Computed values

an extra N atom in amorphous Ti42Si8N50, in one cell, at the highest saddle of the easiest endless path, with nearby atoms N 1.39, Ti 2.02, Ti 2.02, Ti 2.13, Ti 2.17 Å away, without zero-point energy | DFT-r2SCAN (remark: not checked against measurements; the glass itself settled at a site, which makes this unsure; a most stable site has a host atom moved to another place, and a lower one may have been missed; exchange with the host's own atoms wasn't searched, and may be easier; for H in metallic glasses such barriers are mostly above the measured ones; a learned potential made the glass) | diffusion activation energy 3.68 eV
monoclinic zirconia in #14, O vacancy complexed with a N dopant on an O site, charge state -1, at the O site coordinated by 4 Zr at 2.15–2.27 Å | DFT-r2SCAN | Bader effective charge of an individual Zr atom at a distance of 1.7 Å from the defect center 2.36 e | Bader effective charge of an individual Zr atom at a distance of 1.8 Å from the defect center 2.39 e | Bader effective charge of an individual O atom at a distance of 2.8 Å from the defect center -1.32 e | q_Bader(O) for one atom 2.9 Å from the defect center (lower of 2 distinct values at this distance) -1.38 e | q_Bader(O) for one atom 2.9 Å from the defect center (higher of 2 distinct values at this distance) -1.30 e | q_Bader(Zr) for one atom 2.9 Å from the defect center (lower of 2 distinct values at this distance) 2.04 e
H_i defect in amorphous Ga-Zn oxide, cation ratio Ga:Zn = 1:1, realization no. 1 of the 162-atom cell, electron chemical potential at the CBM, atomic reference ½H2 | DD-PBE0 (remark: a learned potential made the glass; not checked against measurements) | defect formation energy at the lowest-energy site, q = +1 0.03 eV | formation energy at the energetically preferred site for net charge -1, taking only the hydride form for the -1 state -0.79 eV
amorphous indium gallium oxide with an atomic In:Ga ratio of 1:2, O atom (bonded to 1 In and 2 Ga; 3.56 Å from the defect) at interstitial H (charge -1; as a hydroxyl; nearest metals In at 2.4 Å, In at 2.7 Å, In at 2.7 Å, In at 2.8 Å and In at 3.0 Å) | HSE06 on r2SCAN geometries (remark: such values missed their lab check; a learned potential made the glass; it may ionize in a larger cell; metals trap two of the electrons, and in HSE06 such forms are almost never as stable as charge +1; includes a lasting rearrangement of the glass) | ¹⁷O quadrupolar coupling constant C_Q 5.59 MHz
O vacancy near the interface of SiO2 on the polar faces of GaN, 1.2 Å into the amorphous SiO2 from interface 1, the Ga face, (0001), of GaN against SiO2, total charge +1, reaction: H in the O vacancy → the vacancy + H on a nearby anion | r2SCAN + transition-state theory with a kT/h prefactor (remark: one path at one site in one model; the products have a lower arrangement; not checked against measurements) | log10 k_r (s⁻¹, ZPE-corrected, T = 125 °C) -2.6 | log10 k_r (s⁻¹, ZPE-corrected, T = 400 °C) 4.0
elementary step CH3CH* + * → CH3C* + H* on Mo(111) | harmonic transition-state theory on RPBE//rev-vdW-DF2 | base-10 logarithm of the forward reaction rate constant in s⁻¹ at 200 °C 8.9 | base-10 logarithm of the forward reaction rate constant in s⁻¹ at 300 °C 9.5 | base-10 logarithm of the forward reaction rate constant in s⁻¹ at 400 °C 9.9 | log10 of the reverse rate coefficient in s⁻¹ per surface site at 300 °C, for unit coverages of the reacting species 5.8
gaseous BFCl2, name: dichlorofluoroborane | ωB97M-V//ωB97X-D3(BJ) | VIE 12.12 eV | adiabatic ionisation energy 11.72 eV
clean Cu(111), reaction HCOOH → O2CH* + H* (by O-H scission), in-plane cell area 0.88 nm², pressure of the gas 10 Pa | transition-state theory on optB88-vdW//r2SCAN+rVV10 (remark: r2SCAN+rVV10 missed its lab check on sticking probabilities) | Arrhenius activation energy E_a with the adsorbed state as initial state, T = 250 °C 0.47 eV | log k (base 10, k in s⁻¹) for the surface reaction from the adsorbed state at 250 °C 8.3 | log10 of the rate constant of the reverse reaction in s⁻¹ at 250 °C 5.0 | log10 of the reaction probability at 250 °C -4.1
amorphous HfO2 between TaN(001) electrodes with 4.8 more O per nm², mean line of the regular Ta atoms inside the electrode in a stack | PBEsol ΔSCF on r2SCAN geometries (remark: one small model of the interface; the stack has a lower, rebuilt form) | E_B^F(Ta 4f, solid) − E_B^V(Ta 4f, TaF5 gas) -11.39 eV
ordered Ge0.25Si0.75 in #115, Ti dopant on a Ge site, ordered structure, atoms exchanged with the bulk elements | r2SCAN with HSE06 band edges (remark: not checked against measurements) | ΔH_f (E_F = E_VBM + E_g/2) 2.24 eV | preferred defect charge q with the electron chemical potential at mid-gap 0.00 e
the reaction 1/2 [RhCl(CO)2]2(g) + 1/2 SiH4(g) → Rh(s) + 1/2 SiCl2(g) + 2 CO(g) + H2(g) | ωB97M-V with measured sublimation enthalpies (remark: this method missed its lab check) | 298 K reaction enthalpy 0.45 eV
diamond (carbon), vacancy complexed with a substitutional As impurity, charge 0, spin 1/2, about C2h symmetry, nucleus: As with 6 C at 1.99 to 2.02 Å, part of the defect, 2.01 Å from the atom with the most spin | DFT-HSE06 | quadrupole coupling constant e²qQ/h of ⁷⁵As 58.1 MHz | EFG asymmetry parameter η 0.46 | spin-up minus spin-down electron count in the atom's Voronoi cell -0.011 electrons | s-orbital spin population in the atom's PAW sphere -0.011 electrons | net p-electron spin within the atom's projector augmented-wave sphere -0.041 electrons | d-orbital spin population in the atom's PAW sphere 0.047 electrons
clean β-Si3N4(0001), reaction Hf(NMe2)4 → Hf(NMe2)3* + NMe2* (dissociative adsorption), in-plane supercell area 1.50 nm² | r2SCAN+rVV10 (remark: this method missed its lab check on barriers; a higher saddle may lie on the way; other bonds change too; the saddle may be that of another motion) | reverse barrier 0.60 eV
an extra Li atom in hydrogenated amorphous silicon, with 10% H, charge +1, mean over cells | DFT-r2SCAN (remark: not checked against measurements; a learned potential made the glass; a saddle is unconfirmed) | migration barrier over 10 Å from the lowest-energy site 0.82 eV
oxygen vacancy in TiN(111)/a-HfO2/TiN(111) stack with 5.2 extra O atoms per nm², 1.3 Å from the outermost electrode layer at interface 1, site with 1 Hf + 3 Ti nearest neighbours, areal density 8.6×10¹³ cm⁻² | LAK (remark: one site in one model; the defect moves or rebonds away from this site; not checked against measurements) | defect formation energy, E_F set by the metal electrode, μ from the total energy of the O2 molecule 5.46 eV | ΔE_scav for O from this site to an interstitial position in the bulk-like part of the electrode (< 0 favourable) 6.85 eV | reaction energy for O scavenging from this site by an existing N vacancy in the electrode (negative = exothermic) 0.68 eV | energy cost of taking O from this site to the nearer interface (negative = energy gain) -0.46 eV
c-boron nitride, interstitial F atom, at the global minimum of its migration energy profile | DFT-PBEsol (remark: depends on the cell's size; not checked against measurements) | lowest principal value of the defect elastic dipole, q = +1, Fermi energy at the valence-band maximum (expansion positive) 9.4 eV | intermediate principal double-force moment of the defect (elastic dipole, positive = expansive), charge +1, Fermi level at the top of the valence band 12.5 eV | elastic dipole tensor, max. principal value (q = +1, E_F at VBM, > 0 for expansion) 53.6 eV
gas-phase EI fragmentation InOCl + e⁻ → [InO]⁺ (ion–neutral complex) + Cl + 2e⁻ | CCSD(T)//ωB97X-D3(BJ) (remark: not checked against measurements; a large triples correction) | thermodynamic threshold energy at 0 K 12.14 eV
clean (001) surface of C54-TiSi2, reaction MoCl5 → MoCl3* + Cl* + Cl* (in which further bonds part too), in-plane cell area 1.57 nm² | r2SCAN+rVV10 (remark: this method missed its lab check on barriers; other bonds change too; the slab has a lower form) | activation barrier from the adsorbed state 0.23 eV | saddle-point energy relative to the isolated reactants -7.25 eV
the aqueous cleavage of the Si-O bond of Si(CH2Cl)(OH)2-OSiH3 (a cluster model of a low-k film or a silane's monolayer) by H3PO4, 3 further explicit waters, etchant at 1 mol/L, associative path | ωB97M-V/SMD//B3LYP-D4 (remark: this method missed its lab check; the change with temperature is unreliable) | Gibbs free energy barrier at 80 °C (largest rise from the reactants or any preceding minimum) 94.9 kJ/mol | log10 of the per-bond transition state theory rate in s⁻¹ at 80 °C in 1 M etchant -1.2 | Gibbs free energy barrier at 160 °C (largest rise from the reactants or any preceding minimum) 113.8 kJ/mol | log10 of the per-bond transition state theory rate in s⁻¹ at 160 °C in 1 M etchant -0.8
Co(0001) at a terrace loading of 7.1 Cl/nm², etch step *CoCl2 + *Cl → CoCl3(g) (the Co is an adatom, and takes Cl from the terrace), 0.84 nm² slab cell | r2SCAN+rVV10 | change in activation energy on including zero-point energy, with the barrier taken from the path's initial configuration -0.01 eV
InGaZnO4 in the amorphous state, O atom (neighbours Zn at 2.03 Å (which has 5 O), In at 2.04 Å (4 O), Zn at 2.04 Å (4 O), Zn at 2.15 Å (4 O); 2.38 Å from the defect) at an O vacancy holding one H (charge +1; as H on metal; the missing O was bonded to 1 In, 1 Ga and 1 Zn; nearest metals Ga at 1.8 Å, Zn at 2.1 Å, In at 2.4 Å, Zn at 3.0 Å and Ga at 3.5 Å) | DFT-r2SCAN (remark: such values missed their lab check; a learned potential made the glass; includes a lasting rearrangement of the glass) | ¹⁷O quadrupolar coupling constant C_Q -3.80 MHz | EFG asymmetry parameter η 0.51
(0001)-oriented 4H-SiC with a single OH attached to every outermost silicon atom, surface O atom (bonded to Si; accepting an H bond from N, accepting 2 H bonds from O; level with the adsorbate-free surface's top heavy atom) beside reacted Zr(NMe2)4 (turned into C8H26N4Zr (with H2 from the slab, on O)), θ = 1.02 nm⁻² | r2SCAN on r2SCAN+rVV10 geometries (remark: an idealized termination; other products may be lower) | atoms-in-molecules (AIM) charge on O in the ground state -1.52 e | Q_Bader of O (final state, incl. core-hole charge) -0.88 e
Al(C2H5)F2* dissociation to Al(C2H5)F* + F* on the CoAl(110) surface exposing both Al and Co | r2SCAN+rVV10//rev-vdW-DF2 (remark: the same calculation in rev-vdW-DF2 missed its lab check; the slab's lower magnetic state isn't used) | activation energy (E_a) relative to the adsorbed reactant state 0.48 eV | apparent activation energy relative to the gas-phase reactant -1.47 eV
gas-phase DEA pathway from SiCl2(NH2) to the fragment anion NH2⁻ and its neutral counterpart SiCl2 | B2GP-PLYP-D3(BJ)//ωB97X-D3(BJ) (remark: not checked against measurements) | thermodynamic threshold energy at 0 K 2.13 eV
gaseous GeCl2(C2H4)⁻, doublet, anion of: dichloro(ethylene)germanium | ωB97X-D3(BJ) | Hirshfeld spin population on the ethylene ligand 0.84
Zn0.67Mg0.33O with 8.33% cation-site Y doping compensated by 4.17% cation-site vacancies in the layered-hexagonal (h-BN-type) phase, layers held planar, relaxed lattice parameters and positions (zero stress), one Zn26Mg16Y4O48 SQS, no configurational averaging | r2SCAN+rVV10 | mean Bader charge on Zn atoms 1.30 e | mean Bader charge on Mg atoms 1.74 e | mean Bader charge on Y atoms 2.15 e | mean Bader charge on O atoms -1.46 e
GaN in the NaCl (B1) structure containing 16.7% scandium on the metal sites, relaxed lattice parameters and positions (zero stress), one Ga40Sc8N48 SQS, no configurational averaging | HSE06 on r2SCAN+rVV10 geometries (remark: the same calculation in r2SCAN+rVV10 missed its lab check) | ΔE relative to wurtzite 665.1 meV per formula unit
Au in Fm-3m, jump of one solute In atom into a neighboring Au vacancy, 2.92 Å jump with fractional vector 0, 0.5, 0.5 | LAK + a wind-force scattering model (remark: the same calculation in r2SCAN missed its lab check) | K (= Z*_w·ρ, j ∥ jump direction, negative along the electron flow) -186 μΩ-cm
amorphous indium gallium oxide with an atomic In:Ga ratio of 1:5, O atom (bonded to 3 Ga; 1.99 Å from the defect) at interstitial H (charge +1; as a hydroxyl; nearest metals Ga at 2.4 Å, Ga at 2.6 Å, In at 2.7 Å, Ga at 2.9 Å and Ga at 3.6 Å) | HSE06 on r2SCAN geometries (remark: such values missed their lab check; a learned potential made the glass) | ¹⁷O quadrupolar coupling constant C_Q -3.57 MHz
a 5-layer stack of WSe2 in AbA BcB AbA BaB CbC stacking, sites lettered from the bottom, anions in capitals | rev-vdW-DF2 (remark: not checked against measurements) | valence band edge E_v relative to the vacuum above the top surface -5.019 eV | CB edge position vs. top vacuum level -3.978 eV
gas-phase dissociative electron attachment e⁻ + GeCpMe3 → GeMe3⁻ + Cp | B2GP-PLYP-D3(BJ)//ωB97X-D3(BJ) (remark: not checked against measurements) | thermodynamic threshold energy at 0 K 1.72 eV
cubic Y2O3 in Ia-3, vacancy of Y, charge +2, spin 3/2, on the Y site with 6 O at a mean 2.28 Å, about C2 symmetry, nucleus: O with 1 O at 1.32 Å and 2 Y at 2.57 to 2.62 Å, 3.67 Å from the atom with the most spin, mean of 2 alike | DD-PBE0 on HSE06 geometries (remark: the state is in doubt; the ground state is unsure) | ¹⁷O isotropic hyperfine coupling constant -15.9 MHz | uniaxial hyperfine constant b of the oxygen-17 nucleus (A∥ = a + 2b) -28.2 MHz | spin-up minus spin-down electron count in the atom's Voronoi cell 0.482 electrons